Crystal & Symmetry & Case & Method & Result \\
\hline
ScGa3O6 & Cm & +1% biaxial strain in the (001) plane & PET-OMAD-S (machine-learned potential) & strain energy per atom 1.263 meV per atom; ⟨σ∥⟩ (tension positive) 1.846 GPa \\
ZrTi3O8 & Cm & +4.5% shear strain between [001] and [010] & rigid-ion Morse (force field) & strain energy per atom 6.230 meV per atom; τ_shear 3.642 GPa \\
TiSn2Se6 & - & atomically thin sheet, uniaxial ε = +3% along the shortest lattice translation & PET-OMat-S+D3(BJ) (machine-learned potential) & strain energy per atom 5.789 meV per atom; uniaxial membrane stress (negative in compression) 1.484 N/m \\
Mg2PBr & R3m & -3% biaxial strain in the (11-20) plane & PBEsol & strain energy per atom 7.006 meV per atom; ⟨σ∥⟩ (tension positive) -1.328 GPa \\